{"compound": "sapphire (Al₂O₃)", "system": "oxygen-site vacancy neighboring gallium substituting for aluminum, lowest-energy configuration for each charge state", "method": "r²SCAN", "remark": "not checked against measurements", "lowest principal elastic dipole moment at charge +2 and EF = Ev (positive sign: defect expands the lattice) [eV]": 4.1, "intermediate principal value of the elastic dipole tensor (positive = expansive) for charge state +2, Fermi level at the VBM [eV]": 5.3, "largest eigenvalue of the defect force-dipole tensor at charge +2, with the Fermi level at the valence band edge (positive when the defect expands the lattice) [eV]": 20.7}
{"compound": "GaN", "system": "lithium in an interstitial position neighboring zinc substituting for gallium, lowest-energy configuration for each charge state", "method": "DD-r2SCAN", "remark": "not checked against measurements", "lowest principal elastic dipole moment at charge 0 (positive sign: defect expands the lattice) [eV]": 6.6, "middle principal value of the elastic dipole tensor Pij at q = 0 (positive = expands the crystal) [eV]": 7.2, "highest principal component of the elastic dipole tensor, P_max (charge state 0, positive for expansion of the host) [eV]": 8.2}
{"compound": "4H-SiC", "space_group": "P63mc", "system": "B on Si's site next to C on Si's site, in its lowest form at each charge", "method": "r²SCAN", "remark": "the pair may not be bound; not checked against measurements", "lowest principal elastic dipole moment at charge -1 and EF = Ev (positive sign: defect expands the lattice) [eV]": -24.3, "intermediate principal value of the elastic dipole tensor (positive = expansive) for charge state -1, Fermi level at the VBM [eV]": -23.9, "largest eigenvalue of the defect force-dipole tensor at charge -1, with the Fermi level at the valence band edge (positive when the defect expands the lattice) [eV]": -18.9}
{"compound": "beta-Ga2O3", "space_group": "C2/m", "system": "Ge on Ga's site next to N on O's site, in its lowest form at each charge", "method": "DD-r2SCAN", "remark": "the pair may not be bound; not checked against measurements", "lowest principal elastic dipole moment at charge +2 and EF = Ev (positive sign: defect expands the lattice) [eV]": -7.1, "intermediate principal value of the elastic dipole tensor (positive = expansive) for charge state +2, Fermi level at the VBM [eV]": 2.5, "largest eigenvalue of the defect force-dipole tensor at charge +2, with the Fermi level at the valence band edge (positive when the defect expands the lattice) [eV]": 7.5}
{"compound": "Si", "system": "substitutional indium dopant neighboring a substitutional indium dopant, lowest-energy configuration for each charge state", "method": "DD-r2SCAN", "lowest principal elastic dipole moment at charge -1 and EF = Ev (positive sign: defect expands the lattice) [eV]": 7.5, "intermediate principal value of the elastic dipole tensor (positive = expansive) for charge state -1, Fermi level at the VBM [eV]": 16.8, "largest eigenvalue of the defect force-dipole tensor at charge -1, with the Fermi level at the valence band edge (positive when the defect expands the lattice) [eV]": 16.8}
{"compound": "GaAs", "system": "iridium substituting for gallium, lowest-energy configuration for each charge state", "method": "HSE", "remark": "the spin is unsure", "lowest principal elastic dipole moment at charge 0 (positive sign: defect expands the lattice) [eV]": -4.9, "middle principal value of the elastic dipole tensor Pij at q = 0 (positive = expands the crystal) [eV]": 0.7, "highest principal component of the elastic dipole tensor, P_max (charge state 0, positive for expansion of the host) [eV]": 0.7}
{"compound": "MgO", "system": "magnesium-site vacancy neighboring scandium substituting for magnesium, at the lowest point of the migration energy curve", "method": "GGA-PBEsol", "remark": "not checked against measurements", "lowest principal elastic dipole moment at charge -1 and EF = Ev (positive sign: defect expands the lattice) [eV]": 3.8, "intermediate principal value of the elastic dipole tensor (positive = expansive) for charge state -1, Fermi level at the VBM [eV]": 4.6, "largest eigenvalue of the defect force-dipole tensor at charge -1, with the Fermi level at the valence band edge (positive when the defect expands the lattice) [eV]": 5.2}
{"compound": "AlN", "system": "titanium substituting for aluminum neighboring silicon substituting for aluminum, lowest-energy configuration for each charge state", "method": "HSE", "remark": "not checked against measurements", "lowest principal elastic dipole moment at charge +1 and EF = Ev (positive sign: defect expands the lattice) [eV]": -1.5, "intermediate principal value of the elastic dipole tensor (positive = expansive) for charge state +1, Fermi level at the VBM [eV]": 1.5, "largest eigenvalue of the defect force-dipole tensor at charge +1, with the Fermi level at the valence band edge (positive when the defect expands the lattice) [eV]": 4.3}
{"compound": "quartz (SiO₂)", "space_group": "P3₂21", "system": "fluorine in an interstitial position neighboring germanium substituting for silicon, lowest-energy configuration for each charge state", "method": "DD-r2SCAN", "remark": "the supercell may bias an open shell's anisotropy; not checked against measurements", "lowest principal elastic dipole moment at charge 0 (positive sign: defect expands the lattice) [eV]": -1.2, "middle principal value of the elastic dipole tensor Pij at q = 0 (positive = expands the crystal) [eV]": 0.7, "highest principal component of the elastic dipole tensor, P_max (charge state 0, positive for expansion of the host) [eV]": 12.6}
{"compound": "monoclinic ZrO2", "space_group": "P21/c", "system": "F on O's site next to Y on Zr's site, in its lowest form at each charge", "method": "HSE", "remark": "the supercell may bias an open shell's anisotropy; not checked against measurements", "lowest principal elastic dipole moment at charge +1 and EF = Ev (positive sign: defect expands the lattice) [eV]": 6.6, "intermediate principal value of the elastic dipole tensor (positive = expansive) for charge state +1, Fermi level at the VBM [eV]": 9.4, "largest eigenvalue of the defect force-dipole tensor at charge +1, with the Fermi level at the valence band edge (positive when the defect expands the lattice) [eV]": 10.3}
{"compound": "CuAu-I ordered InGaAs2", "space_group": "P-4m2", "system": "vanadium (V, which isn't a vacancy) on Ga's site, an ordered alloy, in its lowest form at each charge", "method": "HSE", "remark": "not checked against measurements", "lowest principal elastic dipole moment at charge 0 (positive sign: defect expands the lattice) [eV]": -0.3, "middle principal value of the elastic dipole tensor Pij at q = 0 (positive = expands the crystal) [eV]": 0.9, "highest principal component of the elastic dipole tensor, P_max (charge state 0, positive for expansion of the host) [eV]": 0.9}
{"compound": "cuprite Cu₂O", "system": "phosphorus in an interstitial position, at the lowest point of the migration energy curve", "method": "GGA-PBEsol", "remark": "a rival form or path lies close; not checked against measurements", "lowest principal elastic dipole moment at charge +1 and EF = Ev (positive sign: defect expands the lattice) [eV]": 8.6, "intermediate principal value of the elastic dipole tensor (positive = expansive) for charge state +1, Fermi level at the VBM [eV]": 9.0, "largest eigenvalue of the defect force-dipole tensor at charge +1, with the Fermi level at the valence band edge (positive when the defect expands the lattice) [eV]": 9.3}
{"compound": "monoclinic HfO₂", "space_group": "P2₁/c", "system": "nitrogen substituting for oxygen neighboring calcium substituting for hafnium, lowest-energy configuration for each charge state", "method": "HSE", "remark": "the supercell may bias an open shell's anisotropy; not checked against measurements", "lowest principal elastic dipole moment at charge +2 and EF = Ev (positive sign: defect expands the lattice) [eV]": 8.2, "intermediate principal value of the elastic dipole tensor (positive = expansive) for charge state +2, Fermi level at the VBM [eV]": 17.8, "largest eigenvalue of the defect force-dipole tensor at charge +2, with the Fermi level at the valence band edge (positive when the defect expands the lattice) [eV]": 18.6}
{"compound": "Ge", "system": "oxygen in an interstitial position, at the lowest point of the migration energy curve", "method": "HSE", "remark": "the same calculation in r2SCAN missed its lab check", "lowest principal elastic dipole moment at charge 0 (positive sign: defect expands the lattice) [eV]": 2.5, "middle principal value of the elastic dipole tensor Pij at q = 0 (positive = expands the crystal) [eV]": 2.6, "highest principal component of the elastic dipole tensor, P_max (charge state 0, positive for expansion of the host) [eV]": 13.8}
{"compound": "cubic Y₂O₃", "system": "interstitial oxygen neighboring aluminum substituting for yttrium, lowest-energy configuration for each charge state", "method": "HSE", "remark": "not checked against measurements", "lowest principal elastic dipole moment at charge 0 (positive sign: defect expands the lattice) [eV]": -8.8, "middle principal value of the elastic dipole tensor Pij at q = 0 (positive = expands the crystal) [eV]": -7.3, "highest principal component of the elastic dipole tensor, P_max (charge state 0, positive for expansion of the host) [eV]": -3.2}